DFT results

Co3NiAs4 (Pm) was studied in r2SCAN meta-GGA, where its electric field gradient V_zz at Ni equals -0.84 ×10²¹ V/m², its EFG asymmetry (Ni) equals 0.06, its magnitude of the Ni quadrupole coupling constant equals 3.29 MHz and its highest nuclear quadrupole resonance frequency of nickel equals 1.65 MHz.
Mg3RhIn3 (C2/m) was studied in r2SCAN meta-GGA, where its electric field gradient V_zz at Rh equals -3.57 ×10²¹ V/m² and its EFG asymmetry (Rh) equals 0.56.
Rb3NbPo2Se2 (Fmm2) was studied in r2SCAN+rVV10, where its electric field gradient V_zz at Se equals -2.39 ×10²¹ V/m² and its EFG asymmetry (Se) equals 0.73.
Within r2SCAN+rVV10, La8P3S5 (R-3m) is found to have an electric field gradient V_zz at P of -0.40 ×10²¹ V/m² and an EFG asymmetry (P) of 0.63.
U3ZrSb5 (P63/mcm) was studied in r2SCAN+rVV10, where its electric field gradient V_zz at Zr equals -7.06 ×10²¹ V/m², its EFG asymmetry (Zr) equals 0.01, its magnitude of the Zr quadrupole coupling constant equals 30.0 MHz and its highest nuclear quadrupole resonance frequency of zirconium equals 9.01 MHz.
Pt7AuBi2Sb2 (I4/mmm) was studied in r2SCAN meta-GGA, where its electric field gradient V_zz at Bi equals -16.2 ×10²¹ V/m², its EFG asymmetry (Bi) equals 0.00, its magnitude of the Bi quadrupole coupling constant equals 165 MHz, its highest nuclear quadrupole resonance frequency of bismuth equals 27.6 MHz, its electric field gradient V_zz at Sb equals -21.2 ×10²¹ V/m² and its EFG asymmetry (Sb) equals 0.00.
Ra2AmSbO6 (R-3m) was studied in r2SCAN meta-GGA, where its electric field gradient V_zz at Ra equals -0.58 ×10²¹ V/m², its EFG asymmetry (Ra) equals 0.00, its electric field gradient V_zz at Sb equals -0.32 ×10²¹ V/m², its EFG asymmetry (Sb) equals 0.00, its magnitude of the Sb quadrupole coupling constant equals 4.22 MHz and its highest nuclear quadrupole resonance frequency of antimony equals 1.26 MHz.
ZrFe4Rh (F-43m) was studied in r2SCAN meta-GGA, where its electric field gradient V_zz at Zr equals 0.00 ×10²¹ V/m², its electric field gradient V_zz at Fe equals -6.30 ×10²¹ V/m², its EFG asymmetry (Fe) equals 0.00 and its electric field gradient V_zz at Rh equals 0.00 ×10²¹ V/m².
Within r2SCAN meta-GGA, SrGa2SiO6 (C2/c) is found to have an electric field gradient V_zz at Sr of -8.93 ×10²¹ V/m², an EFG asymmetry (Sr) of 0.81, a magnitude of the Sr quadrupole coupling constant of 65.8 MHz, a highest nuclear quadrupole resonance frequency of strontium of 10.4 MHz, an electric field gradient V_zz at Ga of -8.75 ×10²¹ V/m² and an EFG asymmetry (Ga) of 0.79.
Within r2SCAN meta-GGA, YAu3Al (P2_1/m) is found to have an electric field gradient V_zz at Y of -3.84 ×10²¹ V/m², an EFG asymmetry (Y) of 0.57, an electric field gradient V_zz at Al of 0.85 ×10²¹ V/m², an EFG asymmetry (Al) of 0.77, a magnitude of the Al quadrupole coupling constant of 3.03 MHz and a highest nuclear quadrupole resonance frequency of aluminum of 0.832 MHz.
Bi3AsSe2 (C2/c) was studied in r2SCAN+rVV10, where its electric field gradient V_zz at As equals -7.14 ×10²¹ V/m², its EFG asymmetry (As) equals 0.57, its magnitude of the As quadrupole coupling constant equals 53.7 MHz and its highest nuclear quadrupole resonance frequency of arsenic equals 28.2 MHz.
Within r2SCAN meta-GGA, Ba2MgIrO6 (Fm-3m) is found to have an electric field gradient V_zz at Ba of 0.64 ×10²¹ V/m², an EFG asymmetry (Ba) of 0.00, a magnitude of the Ba quadrupole coupling constant of 3.66 MHz, a highest nuclear quadrupole resonance frequency of barium of 1.83 MHz, an electric field gradient V_zz at Mg of -0.136 ×10²¹ V/m² and an EFG asymmetry (Mg) of 0.00.
Within r2SCAN meta-GGA, SrCo2Ga2 (I4/mmm) is found to have an electric field gradient V_zz at Sr of -6.37 ×10²¹ V/m², an EFG asymmetry (Sr) of 0.00, a magnitude of the Sr quadrupole coupling constant of 47.0 MHz, a highest nuclear quadrupole resonance frequency of strontium of 7.83 MHz, an electric field gradient V_zz at Co of 1.66 ×10²¹ V/m² and an EFG asymmetry (Co) of 0.00.
Within r2SCAN meta-GGA, Sr-åkermanite (Sr2MgSi2O7) (P-421m) is found to have an electric field gradient V_zz at Sr of -5.57 ×10²¹ V/m², an EFG asymmetry (Sr) of 0.00, a magnitude of the Sr quadrupole coupling constant of 41.1 MHz, a highest nuclear quadrupole resonance frequency of strontium of 6.85 MHz, an electric field gradient V_zz at Mg of 1.38 ×10²¹ V/m² and an EFG asymmetry (Mg) of 0.00.
Within r2SCAN meta-GGA, LaPd2SiP (I4mm) is found to have an electric field gradient V_zz at La of -0.91 ×10²¹ V/m², an EFG asymmetry (La) of 0.00, a magnitude of the La quadrupole coupling constant of 4.53 MHz, a highest nuclear quadrupole resonance frequency of lanthanum of 0.971 MHz, an electric field gradient V_zz at Si of 1.91 ×10²¹ V/m² and an EFG asymmetry (Si) of 0.00.
C2H5Cu2N5O5S (P2_1/c) was studied in r2SCAN+rVV10, where its electric field gradient V_zz at S equals 1.98 ×10²¹ V/m², its EFG asymmetry (S) equals 0.80, its magnitude of the S quadrupole coupling constant equals 3.32 MHz and its highest nuclear quadrupole resonance frequency of sulfur equals 1.83 MHz.
Within r2SCAN meta-GGA, Pt2ZrIn (Pmmn) is found to have an electric field gradient V_zz at Zr of -1.05 ×10²¹ V/m², an EFG asymmetry (Zr) of 0.53, a magnitude of the Zr quadrupole coupling constant of 4.45 MHz, a highest nuclear quadrupole resonance frequency of zirconium of 1.27 MHz, an electric field gradient V_zz at In of -5.33 ×10²¹ V/m² and an EFG asymmetry (In) of 0.18.
GeTeSe (Pmm2) was studied in r2SCAN+rVV10, where its electric field gradient V_zz at Se equals -43.1 ×10²¹ V/m² and its EFG asymmetry (Se) equals 0.29.
Y6Sn2SbTe3 (C2/m) was studied in r2SCAN+rVV10, where its electric field gradient V_zz at Sn equals 1.12 ×10²¹ V/m², its EFG asymmetry (Sn) equals 0.16, its electric field gradient V_zz at Sb equals 1.94 ×10²¹ V/m², its EFG asymmetry (Sb) equals 0.52, its magnitude of the Sb quadrupole coupling constant equals 25.5 MHz and its highest nuclear quadrupole resonance frequency of antimony equals 7.31 MHz.
KSrMoF6 (P-31c) was studied in r2SCAN+U, where its electric field gradient V_zz at K equals 1.17 ×10²¹ V/m², its EFG asymmetry (K) equals 0.00, its magnitude of the K quadrupole coupling constant equals 1.70 MHz, its highest nuclear quadrupole resonance frequency of potassium equals 0.851 MHz, its electric field gradient V_zz at Sr equals 8.38 ×10²¹ V/m² and its EFG asymmetry (Sr) equals 0.00.
Mn3I7Br (P3m1) was studied in r2SCAN+U+rVV10, where its electric field gradient V_zz at Mn equals 0.33 ×10²¹ V/m², its EFG asymmetry (Mn) equals 0.54, its magnitude of the Mn quadrupole coupling constant equals 2.61 MHz, its highest nuclear quadrupole resonance frequency of manganese equals 0.746 MHz, its electric field gradient V_zz at Br equals -6.15 ×10²¹ V/m² and its EFG asymmetry (Br) equals 0.00.
Ca2Mg(CO3)3 (P31c) was studied in r2SCAN meta-GGA, where its electric field gradient V_zz at Mg equals -0.103 ×10²¹ V/m², its EFG asymmetry (Mg) equals 0.00, its magnitude of the Mg quadrupole coupling constant equals 0.498 MHz and its highest nuclear quadrupole resonance frequency of magnesium equals 0.149 MHz.
Within r2SCAN meta-GGA, Hf5MnSb2 (I4/mcm) is found to have an electric field gradient V_zz at Mn of -0.10 ×10²¹ V/m², an EFG asymmetry (Mn) of 0.00, a magnitude of the Mn quadrupole coupling constant of 0.786 MHz, a highest nuclear quadrupole resonance frequency of manganese of 0.236 MHz, an electric field gradient V_zz at Sb of 14.4 ×10²¹ V/m² and an EFG asymmetry (Sb) of 0.82.
LaTaVGe2 (I-4m2) was studied in r2SCAN meta-GGA, where its electric field gradient V_zz at La equals -9.69 ×10²¹ V/m², its EFG asymmetry (La) equals 0.01, its magnitude of the La quadrupole coupling constant equals 48.2 MHz, its highest nuclear quadrupole resonance frequency of lanthanum equals 10.3 MHz, its electric field gradient V_zz at Ta equals 3.49 ×10²¹ V/m² and its EFG asymmetry (Ta) equals 0.21.